bare Ni(111), ordered monolayer of the alkyne C14H26 (R-C≡CH → RCC* + ½ H2, R = dodecyl), 5.5 molecules per nm², 2 per cell
functional: BEEF-vdW on rev-vdW-DF2 geometries
remark: this kind of calculation missed its lab check; such changes were mostly too negative
change in work function on coating: -1.33 eV

N_O near the a-HfO2/a-In2O3 interface, z = 2.3 Å into amorphous In2O3, with z = 0 at interface 1
functional: HISS
remark: one site in one model; a metastable level in HSE06; includes a wider rearrangement of the stack; its depth differs with its charge; the same calculation in HSE06 missed its lab check
transition level above valence band of amorphous In2O3 (+6/+5): 1.74 eV

ZrSiO4 (I41/amd), P on Si's site next to a vacancy of Si, charge 0, spin 1/2, about Cs symmetry
functional: r²SCAN on HSE06 geometries
net spin on all the O atoms: 1.02 electrons
net spin on all the P atoms: 0.00 electrons
net spin on all the Si atoms: 0.00 electrons
net spin on all the Zr atoms: -0.02 electrons

amorphous Ga-Zn oxide (Ga:Zn = 1:2), O atom (bonded to 3 Zn; 2.31 Å from the defect) at interstitial H (charge -1; as a hydroxyl; nearest metals Zn at 2.3 Å, Zn at 2.4 Å, Zn at 2.6 Å, Zn at 2.7 Å and Ga at 3.0 Å)
functional: LAK on r²SCAN geometries
remark: such values missed their lab check; a learned potential made the glass; metals trap two of the electrons, and in HSE06 such forms are almost never as stable as charge +1; includes a lasting rearrangement of the glass
quadrupole coupling C_Q of ¹⁷O: 4.31 MHz

the aqueous cleavage of the Ge-O bond of Ge(GeH3)3-OH (a cluster model of germanium) by OH⁻, 3 further explicit waters, etchant at 1 mol/L, associative path
functional: r²SCAN-D4/SMD//B3LYP-D4
remark: this method missed its lab check; rough, as its top isn't a saddle
Gibbs energy barrier at 25 °C (largest rise from the reactants or any minimum reached first): 36.2 kJ/mol
log10 of the Eyring rate per bond in s⁻¹ (25 °C, 1 mol/L of etchant): 6.5

InP (F-43m), Cu on In's site at the P core of the perfect 60° dislocation, Burgers vector 1/2⟨110⟩, line along ⟨110⟩, glide plane (111), core structure: glide set, with a 5/7 ring and a single period, one defect per 16.7 Å of line
functional: DFT (r2SCAN)
remark: this method missed its lab check in Si; the core shifts or is rebuilt, so it depends on the defects' spacing; includes the potential of a charged line, which depends on the cell
binding energy to the dislocation (positive if they attract, Fermi level 63% of the way up the gap, charge +2 at the core and -2 in the bulk): 1.13 eV
binding energy to the dislocation (positive if they attract, charge +1): 2.10 eV

α-quartz silicon dioxide, N–Li complex (N_{O}–Li_{i}), charge state -1, total spin 1/2, approximate point group C1
functional: hybrid DFT (HSE06)
remark: this charge is never the stable one
net spin on all the Li atoms: 0.00 electrons
net spin on all the N atoms: 0.00 electrons
net spin on all the O atoms: 0.45 electrons
net spin on all the Si atoms: 0.55 electrons

CaF2(111), ligand transfer F* + SiHCl(CH3)2 → Cl* + SiHF(CH3)2, which hands Cl to a top Ca atom (originally bonded to 7 F), 1.52 nm² cell
functional: transition-state theory on HSE06-D3(BJ)//r²SCAN+rVV10
remark: r2SCAN+rVV10 missed its lab check on barriers; a barrierless path may exist; a lower path may exist
log10 of the rate of crossing the barrier in s⁻¹ (from the gas at 1 Torr, per free site, 150 °C): -1.0
log10 of the rate of crossing the barrier in s⁻¹ (from the gas at 1 Torr, per free site, 250 °C): -0.7
log10 of the rate of crossing the barrier in s⁻¹ (from the gas at 1 Torr, per free site, 350 °C): -0.5
log10 of the rate constant of crossing the barrier in s⁻¹ (from the adsorbed state, 150 °C): 4.7
log10 of the rate constant of crossing the barrier in s⁻¹ (from the adsorbed state, 250 °C): 6.0
log10 of the rate constant of crossing the barrier in s⁻¹ (from the adsorbed state, 350 °C): 6.9

iridium (Ir) (No. 225), (7 5 -1) surface plane, unreconstructed (110) vicinal
functional: LDA on rescaled PBEsol geometries
remark: not checked against measurements
surface energy: 3.56 J/m²

amorphous indium gallium oxide with an atomic In:Ga ratio of 1:2, O atom (neighbours Ga at 1.94 Å (which has 5 O), In at 2.20 Å (6 O), In at 2.22 Å (5 O), In at 2.46 Å (5 O); 1.55 Å from the defect) at an O vacancy (charge 0; the missing O was bonded to 2 In and 1 Ga; nearest metals Ga at 1.6 Å, In at 1.7 Å, In at 2.7 Å, In at 2.9 Å and Ga at 3.4 Å)
functional: LAK on r²SCAN geometries
remark: such values missed their lab check; a learned potential made the glass
quadrupole coupling C_Q of ¹⁷O: -2.03 MHz
field-gradient asymmetry η: 0.21

amorphous InGaZnO4 with a surface OH density of 6.9 nm⁻², band of the antisymmetric Mo-O stretch of O bonded to Mo (one mode per cell) at the reacting site before the step O-MoO2Cl* + H2O → O-MoO2(OH)* + HCl (earlier: MoO2Cl2 binds at O-H and loses Cl as HCl), 1.2 nm² per periodic cell
functional: r²SCAN+rVV10
remark: not checked against measurements; one small patch, and a learned potential made the glass
infrared intensity (per cell, field normal to the surface): 38 km/mol

argutite (germanium oxide), Al–Ga complex (Al_{Ge}–Ga_{Ge}), lowest-energy configuration for each charge state
functional: DD-r²SCAN
remark: the supercell may bias an open shell's anisotropy; not checked against measurements
lowest principal value of the elastic dipole (positive if it expands the crystal) (charge -1, Fermi level at the valence band top): 1.7 eV
middle principal value of the elastic dipole (positive if it expands the crystal) (charge -1, Fermi level at the valence band top): 7.0 eV
highest principal value of the elastic dipole (positive if it expands the crystal) (charge -1, Fermi level at the valence band top): 9.6 eV